[transition-state theory on ωB97M-V//r2SCAN+rVV10] methylated amorphous SiO2 (a model of SiOCH), with 2.8 Si-CH3 and 1.4 OH per nm², reaction O-H* + Ru(EtCp)(NC4H4) → O-Ru(EtCp)* + pyrrole (Ru(EtCp)(NC4H4) = (ethylcyclopentadienyl)(pyrrolyl)ruthenium) at a full inhibitor layer of acetic acid (bound by AcOH + OH* → C2H3O2* + H2O; 0.7 per nm²), 1.45 nm² cell, gas at 10 Pa (remark: not checked against measurements; one patch of a glass that a learned potential made; the slab may have a lower form; with estimated vibrations): Arrhenius activation energy of desorption of the gaseous product (250 °C) = 0.75 eV, log10 of the rate constant of desorption of the gaseous product in s⁻¹ (250 °C) = 10.2